Calculated properties

According to r²SCAN+rVV10 with HSE06 band edges, P63/mmc Mg(0001) on I-42d AgInS2(110) (remark: this method failed a lab check: a barrier's change between two metals on one substrate) has an Ec − EF at the interface of -0.135 eV and an EF − Ev at the interface of 1.59 eV. At the r²SCAN+rVV10 with HSE06 band edges level, CaTiO3(001) [Pnma] with a RuO2(100) [P42/mnm] overlayer (remark: this method failed a lab check: a barrier's change between two metals on one substrate) shows an Ec − EF at the interface of 1.13 eV and an EF − Ev at the interface of 2.80 eV. According to r²SCAN+rVV10, a HfRu(110) [Pm-3m]/Ta2O5(110) [C2/c] stack has a shortest interatomic distance across the interface of 2.11 Å and a dipole-induced potential shift at the interface of 0.887 eV. According to r²SCAN+rVV10 with HSE06 band edges, ZrO2(110) [Pca21] with a TaSe3(001) [P21/m] overlayer (remark: this method failed a lab check: a barrier's change between two metals on one substrate) has an Ec − EF at the interface of 2.31 eV and an EF − Ev at the interface of 3.19 eV. At the r²SCAN+rVV10 with HSE06 band edges level, MgB4(101) [Pnma] with an Ag(100) [Fm-3m] overlayer, lattice match 2 (remark: this method failed a lab check: a barrier's change between two metals on one substrate) shows an Ec − EF at the interface of 0.957 eV and an EF − Ev at the interface of -0.283 eV. At the r²SCAN+rVV10 with HSE06 band edges level, Zr2N2S(0001) [P63/mmc] with a Sr(0001) [P63/mmc] overlayer (remark: this method failed a lab check: a barrier's change between two metals on one substrate) shows an Ec − EF at the interface of -0.291 eV and an EF − Ev at the interface of 1.72 eV. At the r²SCAN+rVV10 level, a PbZrO3(001) [Pbam]/Ga2O3(100) [C2/m] stack shows a work of separation per unit area of 1.74 J/m², a shortest interatomic distance across the interface of 1.94 Å and a dipole-induced potential shift at the interface of -1.13 eV. At the r2SCAN meta-GGA level, the (104) surface of Pd2Si2Sr [I4/mmm] shows a surface energy γ of 1.0 J/m². According to r²SCAN+rVV10 with HSE06 band edges, Si(110) [Fd-3m] on a SrIn2O4(001) [Pnma] substrate, lattice match 3 has a barrier height for holes going from Si to SrIn2O4 of 3.04 eV and a barrier height for electrons going from SrIn2O4 to Si of 0.669 eV. According to r2SCAN meta-GGA, BaWN3 [P21/c] has an incompressibility of 66 GPa. According to r²SCAN+rVV10, I4/mmm La2BiO2(101) on Fddd TiSi2(111) has a work of separation per unit area of 1.39 J/m², a shortest interatomic distance across the interface of 1.69 Å and a contact potential of -2.28 eV. At the r²SCAN+rVV10 with HSE06 band edges level, monolayer GeS/Ti(11-20) (remark: the sheet didn't stay whole; this method failed a lab check: a barrier's change between two contacts, against spectra) shows an Ec − EF at the interface of 1.55 eV and an EF − Ev at the interface of 0.846 eV. According to HSE06 + spin-orbit coupling, the AlAsSb (Sb content 37.5%)/Al0.1875Ga0.8125As0.4375Sb0.5625 heterojunction, pseudomorphic on InP(001) has a barrier height for electrons going from AlAs0.625Sb0.375 to Al0.1875Ga0.8125As0.4375Sb0.5625 of -0.0727 eV, a barrier height for holes going from AlAs0.625Sb0.375 to Al0.1875Ga0.8125As0.4375Sb0.5625 of -0.487 eV, a calculated Eg(AlAs0.625Sb0.375) of 1.52 eV and a calculated Eg(Al0.1875Ga0.8125As0.4375Sb0.5625) of 0.962 eV. At the r²SCAN+rVV10 level, Re(0001) on SnO2(110) (rutile structure) (remark: this method failed a lab check: a work of adhesion's change between two substrates) shows an interface separation energy of 1.94 J/m², a Wad (capped at 2γ_metal) of 1.94 J/m² and an angle of contact of 113 deg. At the r²SCAN+rVV10 level, Fm-3m ZrB12(100) on Cmc21 Cs2Se3(010) shows a shortest interatomic distance across the interface of 2.09 Å and a dipole-induced potential shift at the interface of 2.05 eV. At the r²SCAN+rVV10 level, a PdSi(101) [Pnma]/Ga2O3(0001) [R-3c] stack (remark: this method failed a lab check: work of separation) shows a work of separation per unit area of 1.15 J/m².